DFT results

1. cubic BAs (space group F-43m), Si on B's site next to interstitial H, charge 0, C3v symmetry, local vibrational mode: the 3rd highest of 4, mostly of atoms other than the defect's H, 2-fold degenerate, in a phonon gap: r2SCAN fractional contribution to the mode kinetic energy from a Si neighbour 1.53 Å away from the H of the defect 0.80, normalized kinetic energy distribution (KED) weight of the As atom contributing most to the mode out of 3 nearby 0.06, normalized kinetic energy distribution (KED) weight of the As atom contributing 2nd most to the mode out of 3 nearby 0.06, modal KE fraction (nearby As, 3rd highest value of 3) 0.06
2. ferroelectric orthorhombic HfO2, Si atom occupying a Hf lattice site adjacent to a Si atom occupying a Hf lattice site, charge -2, C1 symmetry, local vibrational mode: the 7th highest of 7: r2SCAN (remark: may lie within the host's longitudinal optical band) fraction of the mode's kinetic energy on one O atom 1.68 Å from the defect Si atom 0.33, fraction of the mode's kinetic energy on one O atom 1.69 Å from the defect Si atom 0.24, proportion of the vibrational mode's kinetic energy carried by the defect Si with the larger separation from its closest O 0.10, modal KE fraction on the defect Si with the smaller d_min(Si–O) 0.06, fraction of the mode's kinetic energy on one O atom 1.67 Å from the defect Si atom 0.03, fraction of the mode's kinetic energy on a nearby O atom 0.02
3. 4H-CSi, N atom occupying a C lattice site adjacent to a N interstitial, 4H polytype, charge +1, Cs symmetry, local vibrational mode: the 4th highest of 5, in a phonon gap: r2SCAN mode kinetic energy fraction on the smaller contributor of 2 nearby Si atoms 0.05
4. zinc-blende InP (space group F-43m), Be on In's site next to Si on In's site, charge 0, Cs symmetry, local vibrational mode: the 5th highest of 12 found about its light atoms: r2SCAN (remark: further local modes may be missing; the cell may be too small) proportion of the vibrational mode's kinetic energy localised on the silicon of the defect 0.58, fractional contribution to the mode kinetic energy from a P neighbour 2.34 Å away from the Si of the defect 0.19, higher of the kinetic energy distribution (KED) fractions for the 2 phosphorus atoms 2.32 Å from the defect's silicon 0.07, lower of the kinetic energy distribution (KED) fractions for the 2 phosphorus atoms 2.32 Å from the defect's silicon 0.07, fractional contribution to the mode kinetic energy from a P neighbour 2.33 Å away from the Si of the defect 0.03, vibration angle of the defect's Si atom from a ⟨111⟩ direction 13 °